r2SCAN predicts that the Li3Cl2I(110) surface [I4/mmm] (8.2 Å film) has a height difference between the highest and lowest nuclei in the film of 6.501 Å. PBEsol gives the (110) facet of calcium hydride (CaH2) [Fm-3m] (17.1 Å film) a height difference between the highest and lowest nuclei in the film of 15.28 Å and a minimum interatomic distance of 2.227 Å. PBE gives the delta-titanium hydride(110) surface (7.8 Å film) a height difference between the highest and lowest nuclei in the film of 6.393 Å and a minimum interatomic distance of 1.795 Å. r2SCAN predicts that the cotunnite-type barium hydride(100) surface (9.9 Å film) has a height difference between the highest and lowest nuclei in the film of 9.039 Å and a minimum interatomic distance of 2.541 Å. PBEsol gives the Hf2CH(11-20) surface [R-3m] (6.5 Å film) a height difference between the highest and lowest nuclei in the film of 4.890 Å and a minimum interatomic distance of 2.106 Å. PBE predicts that the tetragonal molybdenum dioxide(001) surface (6.4 Å film) has a height difference between the highest and lowest nuclei in the film of 4.664 Å. PBEsol predicts that the Li2HOI(001) surface [Pnma] (13.0 Å film) has a height difference between the highest and lowest nuclei in the film of 12.23 Å and a minimum interatomic distance of 0.973 Å. PBEsol gives the (110) surface of B2 TiZn [Pm-3m] (4.4 Å film) a height difference between the highest and lowest nuclei in the film of 3.001 Å. PBE predicts that the In3P2As(100) surface [I-4m2] (4.3 Å film) (remark: doubtful) has a height difference between the highest and lowest nuclei in the film of 3.421 Å. PBEsol predicts that the Si2CGe(11-20) surface [R3m] (8.4 Å film) has a height difference between the highest and lowest nuclei in the film of 8.273 Å and a minimum interatomic distance of 1.823 Å. PBEsol predicts that the MoSi2-type AlAu2(001) surface [I4/mmm] (13.1 Å film) (remark: doubtful) has a height difference between the highest and lowest nuclei in the film of 11.66 Å. PBE predicts that the (0001) surface of hcp Cu [P63/mmc] (6.3 Å film) has a height difference between the highest and lowest nuclei in the film of 4.158 Å and a minimum interatomic distance of 2.557 Å. PBE gives the ordered Cs0.5Rb0.5H(11-20) surface [R-3m] (4.4 Å film) a height difference between the highest and lowest nuclei in the film of 2.305 Å and a minimum interatomic distance of 2.737 Å. PBE predicts that the (100) surface of InCu3O2 [P2] (13.7 Å film) (remark: doubtful) has a height difference between the highest and lowest nuclei in the film of 12.17 Å. LDA gives the (10-10) facet of tungsten mononitride (WN) [P63mc] (5.0 Å film) a height difference between the highest and lowest nuclei in the film of 3.397 Å. PBEsol predicts that the beta-germanium nitride(0001) surface [P63/m] (7.7 Å film) has a height difference between the highest and lowest nuclei in the film of 6.851 Å. PBEsol predicts that the CrSi2-type tantalum digermanide(0001) surface (11.2 Å film) has a height difference between the highest and lowest nuclei in the film of 9.380 Å. PBE predicts that the CuAlH4(100) surface [Cmmm] (8.8 Å film) has a height difference between the highest and lowest nuclei in the film of 8.311 Å and a minimum interatomic distance of 1.676 Å. PBEsol gives the (110) facet of nickel dioxide (NiO2) [I4/m] (13.3 Å film) (remark: doubtful) a height difference between the highest and lowest nuclei in the film of 12.42 Å. PBEsol predicts that the (110) facet of calcium hydride fluoride (CaHF) [F-43m] (11.5 Å film) has a height difference between the highest and lowest nuclei in the film of 9.708 Å and a minimum interatomic distance of 2.219 Å. PBEsol gives the (100) surface of ZrO2 [Pca21] (7.9 Å film) a height difference between the highest and lowest nuclei in the film of 7.144 Å. r2SCAN gives the fcc scandium dihydride(110) surface (8.4 Å film) a height difference between the highest and lowest nuclei in the film of 6.990 Å and a minimum interatomic distance of 1.953 Å. PBE gives the (10-10) facet of silver bifluoride (AgHF2) [R-3m] (8.9 Å film) a height difference between the highest and lowest nuclei in the film of 7.674 Å and a minimum interatomic distance of 1.025 Å. PBEsol predicts that the SrCdSnH2(11-20) surface [P3m1] (9.5 Å film) has a height difference between the highest and lowest nuclei in the film of 8.988 Å and a minimum interatomic distance of 1.808 Å.